Simulation summary

CuMnCr4Se8 [F-43m], (111) surface, ending in Mn over 4 Se by r²SCAN → work function 6.06 eV
FO3ScTe [#52], antimony atom occupying a tellurium lattice site by r2SCAN with HSE06 band edges → transition level above valence band (0/-1) 1.77 eV, transition level below conduction band (0/-1) 2.83 eV
rhombohedral DyFO, fluorine vacancy, Δμ at the growth limit of lowest defect ΔHf by r2SCAN with HSE06 band edges (remark: further charges may be stable) → formation energy with Fermi level in mid gap -1.25 eV
AgIn4Mg5(001) surface [#123], top layer In, then Mg, In, Mg and Ag by r²SCAN → work function 4.27 eV
Ga5O12Sc3 [#230] by r2SCAN with HSE06 band edges → n type limit below conduction band 0.93 eV
ordered Cd0.25Zn0.75Se(001) surface [#115], top layer half a layer of Zn, then Se and Cd, from the bulk band edges by r2SCAN+rVV10 → electron affinity 4.06 eV
Pd5Se(010) surface [#12], top layer Pd5Se, then Pd5Se by r²SCAN → outer atoms move out from slab middle (Se) 0.04 Å
C14H16MnN2O6 [#14] by r2SCAN+rVV10 → exfoliation energy 21.5 meV/Å², exfoliation energy 35 meV/atom, exfoliation energy without relaxing the layer 30.3 meV/Å², layer ionisation energy 3.61 eV